First-principles data

L12 scandium trialuminide, +0.75% biaxial strain parallel to (001) by DFT (PBE) (remark: without LO-TO splitting) => highest-frequency Γ mode without LO–TO splitting 326 1/cm
Ta2NbN3 [P-6m2] by PET-OMAD-S (machine-learned potential) (remark: without LO-TO splitting) => highest-frequency Γ mode without LO–TO splitting 604 1/cm